SevenNet-l3i5 (machine-learned potential) gives ordered GdSe₀.₅S₀.₅ [R3̄m, #166] an arithmetic mean of the Voigt and Reuss shear moduli of 31.02 GPa, a VRH-averaged elastic modulus E of 81.66 GPa, a Poisson's ratio from the Hill-averaged bulk and shear moduli of 0.316, a speed of sound (longitudinal, polycrystalline) of 3.915 km/s, a transverse sound velocity v<sub>t</sub> of the polycrystalline aggregate of 2.030 km/s and an elastic-constant Debye temperature T<sub>D</sub> of 236.3 K.
PET-OMat-S (machine-learned potential) gives V2MoNiSi2 [R3m] an arithmetic mean of the Voigt and Reuss shear moduli of 34.12 GPa, a VRH-averaged elastic modulus E of 95.56 GPa, an elastic stiffness constant C<sub>11</sub> of 212.2 GPa, an elastic stiffness constant C<sub>12</sub> of 158.4 GPa, an elastic stiffness constant C<sub>13</sub> of 102.5 GPa and an elastic stiffness constant C<sub>33</sub> of 288.9 GPa.
MACE-MPA-0 (machine-learned potential) gives ordered MnZr<sub>0.5</sub>Ti<sub>0.5</sub>O<sub>3</sub> [R3] an arithmetic mean of the Voigt and Reuss shear moduli of 48.95 GPa, a VRH-averaged elastic modulus E of 132.4 GPa, an elastic stiffness constant C<sub>11</sub> of 254.8 GPa, an elastic stiffness constant C<sub>12</sub> of 139.2 GPa, an elastic stiffness constant C<sub>13</sub> of 96.94 GPa and an elastic stiffness constant C<sub>33</sub> of 196.8 GPa.
MACE-MPA-0 (machine-learned potential) predicts that Co3Pt3PdZn [P4mm] has an arithmetic mean of the Voigt and Reuss shear moduli of 91.18 GPa, a VRH-averaged elastic modulus E of 239.3 GPa, an elastic stiffness constant C<sub>11</sub> of 362.7 GPa, an elastic stiffness constant C<sub>12</sub> of 103.3 GPa, an elastic stiffness constant C<sub>13</sub> of 176.3 GPa and an elastic stiffness constant C<sub>33</sub> of 277.1 GPa.
PET-MAD-S 1.6+D3(BJ) (machine-learned potential) gives HgGa<sub>2</sub>S<sub>4</sub> [Ama2] an arithmetic mean of the Voigt and Reuss shear moduli of 19.85 GPa, a VRH-averaged elastic modulus E of 51.87 GPa, an ω<sub>max</sub>(Γ) of the simulation cell of 376.3 1/cm, an energy difference ΔE with respect to the I-4 ordered configuration of 54.56 meV/atom, a Poisson's ratio from the Hill-averaged bulk and shear moduli of 0.306 and a speed of sound (longitudinal, polycrystalline) of 3.796 km/s.
DFT-PBEsol gives zincblende MgTe an arithmetic mean of the Voigt and Reuss shear moduli of 11.61 GPa, a VRH-averaged elastic modulus E of 31.50 GPa, an elastic stiffness constant C<sub>11</sub> of 45.79 GPa, an elastic stiffness constant C<sub>12</sub> of 31.95 GPa and an elastic stiffness constant C<sub>44</sub> of 16.42 GPa.
EAM (force field) predicts that TiMoAl<sub>2</sub> [Pmmm] has an arithmetic mean of the Voigt and Reuss shear moduli of 22.14 GPa, a VRH-averaged elastic modulus E of 60.05 GPa, a Poisson's ratio from the Hill-averaged bulk and shear moduli of 0.356, a speed of sound (longitudinal, polycrystalline) of 4.582 km/s, a transverse sound velocity v<sub>t</sub> of the polycrystalline aggregate of 2.167 km/s and an elastic-constant Debye temperature T<sub>D</sub> of 280.1 K.
GFN1-xTB (tight binding) gives Bi<sub>6</sub>Te<sub>5</sub>Se [P3m1] an arithmetic mean of the Voigt and Reuss shear moduli of 25.49 GPa, a VRH-averaged elastic modulus E of 68.53 GPa, an elastic stiffness constant C<sub>11</sub> of 112.6 GPa, an elastic stiffness constant C<sub>12</sub> of 40.46 GPa, an elastic stiffness constant C<sub>13</sub> of 66.65 GPa and an elastic stiffness constant C<sub>33</sub> of 87.93 GPa.